[PBEsol ΔSCF on r2SCAN+rVV10 geometries] α-cristobalite SiO2(101) slab with single (Q3) silanols at a coverage of 4.9 nm⁻², N atom (in C8H12HfNO2; bonded to 2 C and Hf) of the adsorbed product of the step O-Hf(C5H5)(NMe2)2* + HCOOH → O-Hf(C5H5)(NMe2)(O2CH)* + HNMe2 (earlier: HfCp(NMe2)3 binds at O-H and loses NMe2 as HNMe2), coverage 0.61 per nm² (remark: not checked against measurements; the product may have lower forms): nitrogen 1s core-electron binding-energy shift relative to N bonded to 2 C and Hf in gaseous HfCp(NMe2)3, averaged over 3 such atoms = 0.27 eV
[RPBE on rescaled rev-vdW-DF2 geometries] B penetration into TiSi(210) (Si/Ti termination), axes b < c < a, 1.0 B atoms/nm², from its most stable site on the surface to that up to 2.15 Å deep (remark: not checked against measurements; the saddle leads to a state with a displaced host atom; not the effective barrier, as the route passes a lower minimum that would trap the atom): ETS − EIS without zero-point energy = 0.51 eV
[RPBE at r2SCAN's lattice] A-lanthanum oxide, Hf_{La}–Si_{La} center, charge +2, at a 4-fold site of O, C1 but nearly Cs symmetry, local vibrational mode: the 3rd highest of 4 found about its light atoms, mainly a stretch of O-Si (remark: its lab check passed, but had no case like this): wave number within the harmonic approximation = 788 cm⁻¹
[r²SCAN] diffusion of the pair of substitutional Cu and a vacancy on Al sites along the Σ5 (210)[001] symmetric tilt grain boundary in L12 Al3Sc (remark: not checked against measurements): defect segregation energy with respect to bulk Al3Sc (negative = bound) = -1.51 eV
[r²SCAN] interstitial O near the SiO2/Si(001) interface, 0.4 Å into the Si from interface 1, bonded to 2 Si at charge +2, bonded to 2 Si at charge -2 (remark: one site in one model; shallow levels aren't counted; the defect moves or rebonds away from this site): charge state stable for all Fermi levels in the Si band gap = 0.00 e
[B2GP-PLYP-D3(BJ)//ωB97X-D3(BJ)] the gas-phase dissociative electron attachment e⁻ + LaCl2(NiPr2) → LaCl2 + NiPr2⁻ (remark: not checked against measurements): 0 K thermochemical limit for the reaction = 3.14 eV
[r²SCAN] Zr at the Σ5 (001) twist grain boundary in bcc Mo, most stable site, one solute atom per 0.99 nm²: shortest Zr–Mo interatomic distance involving the solute = 2.75 Å, net Bader charge of the Zr solute = 1.30 e, zirconium solute atomic volume from Voronoi analysis = 18.4 Å^3
[PBEsol on HSE06 geometries] α-alumina, C_{O}–Y_{Al} center, charge -1, spin 1/2, about C1 symmetry, nucleus: Al with 5 O at 1.85 to 2.04 Å and 1 C at 1.91 Å, 1.91 Å from the atom with the most spin (remark: the isotropic part lacks core polarization): ²⁷Al isotropic hyperfine coupling constant = -34.3 MHz, ²⁷Al anisotropic hyperfine constant b (A∥ = a + 2b) = 2.34 MHz
[B3LYP-D4/C-PCM] second reaction intermediate for cleavage of the Si–N bond in Si(NHSiH3)F2-NHSiH3 (silicon nitride cluster model) by H2F3⁻ in aqueous solution, 3 further explicit waters, etchant at 1 mol/L, associative path; at this point: adduct: distance between the central Si and the leaving N = 1.707 Å
[CCSD(T)//ωB97X-D3(BJ)] gas-phase dissociative ionization e⁻ + ZrF3(NMe2) → ZrF3 + NMe2⁺ (rearranged) + 2 e⁻ (remark: not checked against measurements): 0 K thermochemical limit for the reaction = 9.70 eV
[r²SCAN] a-InGaO (In:Ga = 1:5), O atom (bonded to 3 Ga; 2.97 Å from the defect) at an O vacancy holding one H (charge -1; as H on metal; the missing O was bonded to 3 Ga; nearest metals Ga at 1.6 Å, Ga at 1.8 Å, Ga at 2.5 Å, Ga at 3.4 Å and Ga at 3.6 Å) (remark: not checked against measurements; a learned potential made the glass; metals trap two of the electrons, and in HSE06 such forms are almost never as stable as charge +1; without the cell's charged background, about 0.2 eV higher per unit of positive charge; with the core hole its sign may differ): initial-state O 1s binding energy relative to the average for oxygen in the defect-free film = -0.17 eV, O 1s binding energy shift without final-state effects, relative to the same atom in the absence of the defect = -0.26 eV
[ωB97X-D3(BJ)] the product complex of the gas-phase protolysis Zr(N(CH3)2)4 + N2H4 → Zr(N(CH3)2)3(NH2NH) + HN(CH3)2, singlet: Zr-N bond length (bond that breaks during the reaction) = 2.52 Å, Mayer bond order for the zirconium–nitrogen bond that undergoes cleavage in the reaction = 0.24, H-N bond length (bond that breaks during the reaction) = 3.04 Å, Mayer bond order for the hydrogen–nitrogen bond that undergoes cleavage in the reaction = 0.00, distance between the Zr and N atoms that become bonded in the reaction = 2.11 Å, MBO of the Zr–N bond that forms in the reaction = 1.15
[HSE] interstitial F in amorphous Ga-Zn oxide (Ga:Zn = 2:1), Fermi level at the conduction band minimum, against ½F2 (remark: a learned potential made the glass; not checked against measurements): root-mean-square deviation of the formation energy from its site average, charge -1 = 0.32 eV
[DD-PBE0 on HSE06 geometries] β-Ga2O3 [C2/m], Al on Ga's site next to Zn on Ga's site, charge +1, spin 1, on the Ga site with 4 O at a mean 1.84 Å and the Ga site with 6 O at a mean 2.00 Å, about C1 symmetry, nucleus: Zn with 4 O at 1.85 to 2.02 Å, part of the defect, 2.02 Å from the atom with the most spin: CQ(⁶⁷Zn) = -32.2 MHz, Voronoi atomic spin population ρ = 0.004 electrons
[DFT-LDA] antipolar o-HfO2 (Pbca) with 6.25% Mg cation substitution compensated by 3.12% vacancies on the O sublattice, clamped to the polar phase's (111) plane at -2% biaxial strain, in its own lowest orientation, one quasi-random Hf30Mg2O62 cell (remark: not checked against measurements): smallest of the three pseudocubic lattice parameters = 4.931 Å, bpc (apc ≤ bpc ≤ cpc) = 4.996 Å, longest pseudocubic axis = 5.111 Å
[r2SCAN+rVV10] hydroxylated monoclinic HfO2(-111), with 2.3 terminal OH, 2.3 bridging OH and 2.3 H2O per nm², N atom (in C8H24N4Ta; bonded to 2 C and Ta; one of 3 alike) of the adsorbed product of the step O-H* + Ta(NMe2)5 → O-Ta(NMe2)4* + HNMe2, coverage 0.76 per nm² (remark: the product may have lower forms): r(N-C) = 1.46 Å, r(N-Ta) = 2.02 Å, height above the topmost non-hydrogen atom of the adsorbate-free surface = 2.5 Å